Crystal  System  Theory  Remark  Result
amorphous SiO2 surface bearing 4.1 OH groups per nm²  Mo(CO)6 adsorbed on a full inhibitor layer of (dimethylamino)dimethyl(octyl)silane (bound by SiMe2(nOct)(NMe2) + H* → SiC10H23* + C2H7N; 2.8 per nm²), 1.45 nm² cell  transition-state theory on r²SCAN+rVV10  not checked against measurements; one patch of a glass that a learned potential made; the slab has a lower form; with estimated vibrations  kB T² d ln k_des/dT for molecular desorption at 250 °C 0.65 eV; log10(ν_des / s⁻¹) for desorption of the intact molecule at 250 °C 16.4; log10[k_des,mol (s⁻¹)] at 150 °C 8.7; log10[k_des,mol (s⁻¹)] at 250 °C 10.2; log10[k_des,mol (s⁻¹)] at 350 °C 11.2
amorphous HfO2 surface bearing 6.7 OH groups per nm²  HfCl4 adsorbed on a full inhibitor layer of 1-hexyne (bound by BuCCH + OH* → C6H9* + H2O; 5.0 per nm²), less one molecule per cell,, 1.19 nm² cell  transition-state theory on rev-vdW-DF2//r²SCAN+rVV10  not checked against measurements; it binds more strongly between the inhibitors; one patch of a glass that a learned potential made; rates may be too high at low temperature; with estimated vibrations  kB T² d ln k_des/dT for molecular desorption at 250 °C 0.40 eV; log10[k_des,mol (s⁻¹)] at 150 °C 11.7; log10[k_des,mol (s⁻¹)] at 250 °C 12.6
amorphous Ta2O5 surface bearing 4.7 OH groups per nm²  (1,3-cyclohexadiene)(p-cymene)ruthenium adsorbed, 1.27 nm² cell  transition-state theory on ωB97M-V//r²SCAN+rVV10  not checked against measurements; one patch of a glass that a learned potential made; the slab has a lower form  kB T² d ln k_des/dT for molecular desorption at 250 °C 1.51 eV; log10[k_des,mol (s⁻¹)] at 150 °C 1.1; log10[k_des,mol (s⁻¹)] at 250 °C 4.6; log10[k_des,mol (s⁻¹)] at 350 °C 6.9; log10[k_des,mol (s⁻¹)] at 450 °C 8.6
0.50 ML O/Mo(110) in the (2×1) phase (3-fold hollow sites)  (cyclopentadienyl)tris(dimethylamido)hafnium adsorbed, 1.12 nm² cell  transition-state theory on optB88-vdW//r²SCAN+rVV10  not checked against measurements; crowded by its periodic images  kB T² d ln k_des/dT for molecular desorption at 250 °C 1.57 eV; log10[k_des,mol (s⁻¹)] at 150 °C 4.3; log10[k_des,mol (s⁻¹)] at 250 °C 7.9; log10[k_des,mol (s⁻¹)] at 350 °C 10.3; log10[k_des,mol (s⁻¹)] at 450 °C 12.0
Ru(0001)-(2×2)-O (0.25 ML, hcp sites)  tricarbonyl(trimethylenemethane)ruthenium adsorbed on a full inhibitor layer of (dimethylamino)trimethylsilane (bound by SiMe3(NMe2) → SiC3H9* + C2H6N*; 1.1 per nm²), 1.76 nm² cell  transition-state theory on optB88-vdW//r²SCAN+rVV10  not checked against measurements; the inhibitors move aside, over an unknown barrier; with estimated vibrations  kB T² d ln k_des/dT for molecular desorption at 250 °C 1.38 eV; log10[k_des,mol (s⁻¹)] at 150 °C 4.2; log10[k_des,mol (s⁻¹)] at 250 °C 7.4; log10[k_des,mol (s⁻¹)] at 350 °C 9.5
amorphous Al2O3 surface bearing 7.2 OH groups per nm²  MoCl5 adsorbed on a full inhibitor layer of octylphosphonic acid (bound by OctPO3H2 → OctPO3H2*; 4.5 per nm²), less one molecule per cell,, 1.11 nm² cell  transition-state theory on HSE06-D3(BJ)//r²SCAN+rVV10  not checked against measurements; one patch of a glass that a learned potential made; the reference layer relaxed to a lower form; the slab has a lower form; with estimated vibrations  kB T² d ln k_des/dT for molecular desorption at 400 °C 0.96 eV; log10[k_des,mol (s⁻¹)] at 250 °C 7.2; log10[k_des,mol (s⁻¹)] at 400 °C 9.3; log10[k_des,mol (s⁻¹)] at 550 °C 10.6
amorphous Si3N4 bearing 4.3 fluorine atoms and 4.3 NH groups per square nanometer  tetrakis(ethylmethylamido)hafnium adsorbed, 1.16 nm² cell  transition-state theory on HSE06-D3(BJ)//r²SCAN+rVV10  not checked against measurements; crowded by its periodic images; one patch of a glass that a learned potential made; the slab has a lower form  kB T² d ln k_des/dT for molecular desorption at 250 °C 1.30 eV; log10[k_des,mol (s⁻¹)] at 150 °C 6.0; log10[k_des,mol (s⁻¹)] at 250 °C 9.0; log10[k_des,mol (s⁻¹)] at 350 °C 11.0; log10[k_des,mol (s⁻¹)] at 450 °C 12.4
bare tetragonal W2N(001), β-Mo2N-type  HfCl4 adsorbed, 1.46 nm² cell  transition-state theory on optB88-vdW//r²SCAN+rVV10  not checked against measurements; its electronic state is in doubt; the slab has a lower form  kB T² d ln k_des/dT for molecular desorption at 250 °C 3.85 eV; log10[k_des,mol (s⁻¹)] at 150 °C -27.2; log10[k_des,mol (s⁻¹)] at 250 °C -18.4; log10[k_des,mol (s⁻¹)] at 350 °C -12.5; log10[k_des,mol (s⁻¹)] at 450 °C -8.2
0.50 ML O/W(110) in the (2×1) phase (3-fold hollow sites)  MoCl5 adsorbed on a full inhibitor layer of aniline (bound by aniline → C6H6N* + ½ H2; 3.5 per nm²), less one molecule per cell,, 1.70 nm² cell  transition-state theory on optB88-vdW//r²SCAN+rVV10  not checked against measurements; with estimated vibrations  kB T² d ln k_des/dT for molecular desorption at 400 °C 2.04 eV; log10[k_des,mol (s⁻¹)] at 250 °C -2.1; log10[k_des,mol (s⁻¹)] at 400 °C 2.3; log10[k_des,mol (s⁻¹)] at 550 °C 5.1
O-terminated TiN(111) with 1 ML O on the sites of the next N layer and H on 1/3 of the O atoms  methoxo(methyl)bis(methylcyclopentadienyl)hafnium adsorbed, 1.62 nm² cell  transition-state theory on r²SCAN+rVV10  not checked against measurements  kB T² d ln k_des/dT for molecular desorption at 250 °C 1.21 eV; log10(ν_des / s⁻¹) for desorption of the intact molecule at 250 °C 19.9; log10[k_des,mol (s⁻¹)] at 150 °C 5.5; log10[k_des,mol (s⁻¹)] at 250 °C 8.3; log10[k_des,mol (s⁻¹)] at 350 °C 10.1; log10[k_des,mol (s⁻¹)] at 450 °C 11.4
Si0.5Ge0.5(100) whose mixed Si-Ge dimers bear OH on Si and H on Ge, on alternating sides of the row  RuO4 adsorbed, 1.22 nm² cell  transition-state theory on rev-vdW-DF2//r²SCAN+rVV10  not checked against measurements; a lower, reacted state exists; an electron probably moves on adsorption; one random arrangement of the alloy  kB T² d ln k_des/dT for molecular desorption at 250 °C 0.66 eV; log10[k_des,mol (s⁻¹)] at 150 °C 8.0; log10[k_des,mol (s⁻¹)] at 250 °C 9.5; log10[k_des,mol (s⁻¹)] at 350 °C 10.6; log10[k_des,mol (s⁻¹)] at 450 °C 11.3
Cu(111) (clean surface)  tricarbonyl(1,3-cyclohexadiene)ruthenium adsorbed on a full inhibitor layer of 3-hexyne (bound by hexyne → C6H9* + ½ H2; 2.7 per nm²), less one molecule per cell,, 1.48 nm² cell  transition-state theory on optB88-vdW//r²SCAN+rVV10  not checked against measurements; the inhibitors move aside, over an unknown barrier; with estimated vibrations  kB T² d ln k_des/dT for molecular desorption at 250 °C 0.88 eV; log10[k_des,mol (s⁻¹)] at 150 °C 7.5; log10[k_des,mol (s⁻¹)] at 250 °C 9.6; log10[k_des,mol (s⁻¹)] at 350 °C 10.9
amorphous WO3 with 4.1 OH per nm² (a model of tungsten's native oxide), carrying the product of O-H* + Ru(dmbd)(CO)3 → O-Ru(CO)3(dmbd·H)*  H2 adsorbed, 1.46 nm² cell  transition-state theory on ωB97M-V//r²SCAN+rVV10  not checked against measurements; one patch of a glass that a learned potential made  kB T² d ln k_des/dT for molecular desorption at 250 °C 0.02 eV; log10[k_des,mol (s⁻¹)] at 150 °C 12.9; log10[k_des,mol (s⁻¹)] at 250 °C 12.9; log10[k_des,mol (s⁻¹)] at 350 °C 13.0; log10[k_des,mol (s⁻¹)] at 450 °C 13.0
model native oxide of copper, Cu2O(100) with 5.6 bridging OH per nm², holding the surface product of O-H* + MoOCl4 → O-MoOCl3* + HCl  H2 adsorbed, 1.43 nm² cell  transition-state theory on rev-vdW-DF2//r²SCAN+rVV10  not checked against measurements; the precursor's own reaction is doubtful  kB T² d ln k_des/dT for molecular desorption at 250 °C 0.01 eV; log10[k_des,mol (s⁻¹)] at 150 °C 12.3; log10[k_des,mol (s⁻¹)] at 250 °C 12.3; log10[k_des,mol (s⁻¹)] at 350 °C 12.3; log10[k_des,mol (s⁻¹)] at 450 °C 12.3
amorphous MoO3 with 4.1 OH per nm² (a model of molybdenum's native oxide)  bis(ethylcyclopentadienyl)ruthenium adsorbed on a full inhibitor layer of ethanol (bound by EtOH + OH* → C2H5O* + H2O; 3.4 per nm²), less one molecule per cell,, 1.46 nm² cell  transition-state theory on HSE06-D3(BJ)//r²SCAN+rVV10  not checked against measurements; one patch of a glass that a learned potential made; the adsorbed precursor is ionized, so this holds only at about one per cell; with estimated vibrations  kB T² d ln k_des/dT for molecular desorption at 250 °C 1.17 eV; log10[k_des,mol (s⁻¹)] at 150 °C 4.3; log10[k_des,mol (s⁻¹)] at 250 °C 7.0; log10[k_des,mol (s⁻¹)] at 350 °C 8.8
Co(0001) (clean surface)  MoCl5 adsorbed on a full inhibitor layer of butylphosphonic acid (bound by BuPO3H2 → PC4H10O3* + ½ H2; 5.4 per nm²), less one molecule per cell,, 1.47 nm² cell  transition-state theory on optB88-vdW//r²SCAN+rVV10  not checked against measurements; each molecule is taken to wait as the bound ion; it binds more strongly between the inhibitors; the adsorbed precursor is ionized, so this holds only at about one per cell; with estimated vibrations  kB T² d ln k_des/dT for molecular desorption at 400 °C 1.31 eV; log10[k_des,mol (s⁻¹)] at 250 °C 4.2; log10[k_des,mol (s⁻¹)] at 400 °C 7.0; log10[k_des,mol (s⁻¹)] at 550 °C 8.8
disordered RuO2 layer on Ru(0001), with 3.8 OH per nm² (a model of ruthenium's native oxide)  trichloro(cyclopentadienyl)hafnium adsorbed, 1.57 nm² cell  transition-state theory on rev-vdW-DF2//r²SCAN+rVV10  not checked against measurements; a structure isn't fully relaxed; includes a change of the surface's moments; its electronic state is in doubt; one patch of a glass that a learned potential made  kB T² d ln k_des/dT for molecular desorption at 250 °C 1.48 eV; log10[k_des,mol (s⁻¹)] at 150 °C 1.3; log10[k_des,mol (s⁻¹)] at 250 °C 4.7; log10[k_des,mol (s⁻¹)] at 350 °C 7.0; log10[k_des,mol (s⁻¹)] at 450 °C 8.6
Si(100)-(2×1), with one OH and one H on each dimer, and every OH on the same side of the row  methoxo(methyl)bis(methylcyclopentadienyl)hafnium adsorbed, 1.18 nm² cell  transition-state theory on ωB97M-V//r²SCAN+rVV10  not checked against measurements  kB T² d ln k_des/dT for molecular desorption at 250 °C 1.02 eV; log10[k_des,mol (s⁻¹)] at 150 °C 7.9; log10[k_des,mol (s⁻¹)] at 250 °C 10.3; log10[k_des,mol (s⁻¹)] at 350 °C 11.9; log10[k_des,mol (s⁻¹)] at 450 °C 13.0
bare Rh(111)  HfCl4 adsorbed on a full inhibitor layer of (dimethylamino)trimethylsilane (bound by SiMe3(NMe2) → SiC5H14N* + ½ H2; 2.0 per nm²), 0.99 nm² cell  transition-state theory on optB88-vdW//r²SCAN+rVV10  not checked against measurements; it binds more strongly between the inhibitors; its electronic state is in doubt; r2SCAN+rVV10's magnetism here may be an artefact; with estimated vibrations  kB T² d ln k_des/dT for molecular desorption at 250 °C 0.75 eV; log10[k_des,mol (s⁻¹)] at 150 °C 7.5; log10[k_des,mol (s⁻¹)] at 250 °C 9.3; log10[k_des,mol (s⁻¹)] at 350 °C 10.4